{"formula": "pristine (0001) facet of β-phase Si3N4", "case": "intact adsorbed SiH2I2, adsorbed at a surface density of 0.67 × 10¹⁴ per cm²", "xc": "r2SCAN on r2SCAN+rVV10 geometries", "remark": "the surface is metastable, as it has a lower form; at best metastable, as a reacted form is lower", "ΔE_vac relative to the adsorbate-free surface [eV]": -1.10}
{"formula": "Si–F cleavage reaction of Si(OH)3-F with OH⁻ in water", "case": "no added explicit water, 1 mol L⁻¹ etchant, associative reaction path", "xc": "r2SCAN-D4/SMD//B3LYP-D4", "remark": "this method missed its lab check; with so few waters the separated reactants lie too high, so the etchant seems too reactive", "Gibbs free energy of association of the separated reactants into the reactant complex at 25 °C [kJ/mol]": -72.7, "free energy of TS1 (Si–O formation with H transfer) relative to the isolated reactants at 25 °C [kJ/mol]": -16.6, "ΔG of the adduct intermediate with respect to the separate reactants at 25 °C [kJ/mol]": -75.4, "G_rel(TS2) at 25 °C (Si–F bond rupture, isolated reactants = 0) [kJ/mol]": -52.2, "Gibbs energy ΔG of the post-reactive complex relative to the reactants at infinite separation (25 °C) [kJ/mol]": -71.7}
{"formula": "I stripping from SiIOC(CH3)(CHC(CH3)(O))* to SiOC(CH3)(CHC(CH3)(O))* + I* on NiSi(010) with Ni/Si termination (axes b < a < c)", "xc": "rev-vdW-DF2", "remark": "this method missed its lab check; the saddle has no imaginary mode on a rigid slab", "transition-state energy relative to the adsorbed reactant [eV]": 0.75}
{"formula": "Nb segregated to the coincidence interface between Mo(110) and Ti(0001)", "case": "A = 1.05 nm² per solute, coincidence lattice of 15:14 surface meshes, azimuthal rotation 0.4°, Ti strained by 1.4% and -0.6%", "xc": "PBEsol", "remark": "not checked against measurements; an idealized interface, with no sites tried inside the Ti; the partner has distorted; may depend strongly on the coverage", "E_seg at the most favorable segregation site, relative to a substitutional site in bulk Mo (negative if bound) [eV]": -0.36}
{"formula": "amorphous InGaZnO_x (In/Ga/Zn molar ratio 3/1/2)", "case": "O atom (bonded to 2 In and 1 Zn; 3.19 Å from the defect) at an O vacancy holding one H (charge -1; as H on metal; the missing O was bonded to 1 In and 3 Zn; nearest metals Zn at 1.7 Å, Zn at 1.9 Å, In at 2.0 Å, Zn at 2.1 Å and Zn at 3.3 Å)", "xc": "HSE06 on r2SCAN geometries", "remark": "such values missed their lab check; a learned potential made the glass; it may ionize in a larger cell; metals trap two of the electrons, and in HSE06 such forms are almost never as stable as charge +1", "nuclear quadrupole coupling constant C_Q of ¹⁷O [MHz]": 5.87}
{"formula": "cubic Sc2O3", "case": "complex formed by scandium-site aluminum and oxygen-site nitrogen, charge 0, C1 symmetry, atom: the defect's Al, with 5 O and 1 N as neighbours", "xc": "r²SCAN", "largest eigenvalue of the on-site force-constant matrix (all other atoms held fixed) [eV/Å²]": 18.4, "on-site force constant along the intermediate principal axis (all other atoms fixed) [eV/Å²]": 11.9, "minimum principal value of the onsite force-constant tensor Φ_ii (all other atoms clamped) [eV/Å²]": 9.49}
{"formula": "reaction MoO2(acac)2* → MoO2(CH3C(O)CHC(CH2)O)(acac)* + H* on Mo(321) precovered with 5.4 Al per nm²", "case": "1.67 nm² cell, acac: acetylacetonate", "xc": "harmonic transition-state theory on r2SCAN+rVV10//rev-vdW-DF2", "remark": "the same calculation in rev-vdW-DF2 missed its lab check on clean surfaces' barriers; may be too fast, as any rise to the separated fragments isn't counted", "log10 of the forward rate constant in s⁻¹ at 200 °C": 12.1, "log10 of the forward rate constant in s⁻¹ at 300 °C": 12.3, "log10 of the forward rate constant in s⁻¹ at 400 °C": 12.4, "log10 of the reactive sticking coefficient at 300 °C": 0.0}
{"formula": "bare Ru(0001)", "case": "band of the Si-Cl stretch of Cl bonded to Si (mixed with the Ru-Si stretch of Si bonded to three Cl and Ru; one mode per cell) at the reacting site after the step SiCl4 → SiCl3* + Cl*, 1.0 nm² cell", "xc": "rev-vdW-DF2", "remark": "such values missed their lab check in r2SCAN+rVV10; the product may have lower forms", "harmonic vibrational wavenumber ν̃ [cm^-1]": 536}